DFT results

polar o-ZrO2 with 6.25% of the cations replaced by Er and 1.56% of the O sites left vacant as compensation, 0% biaxially strained (111) film, disorder represented by a single Zr30Er2O63 SQS, concerted polarization flip along the tetragonal pathway / r²SCAN+rVV10 (remark: this method missed its lab check; real films switch at far lower fields) / intrinsic switching field from the maximum slope of the energy path, forward: 7.6 MV/cm / intrinsic coercive field from max. dE/dP along the path, backward switching: 6.3 MV/cm
Ca and Sn co-doped wurtzite AlN (12.5% and 12.5% of cation sites, respectively), zero external stress, single Al36Ca6Sn6N48 SQS cell, concerted ferroelectric switching via layered hexagonal geometry / DFT-r2SCAN (remark: the same calculation in r2SCAN+rVV10 missed its lab check; real films switch at far lower fields) / intrinsic switching field from the maximum slope of the energy path, forward: 30.0 MV/cm / intrinsic coercive field from max. dE/dP along the path, backward switching: 27.3 MV/cm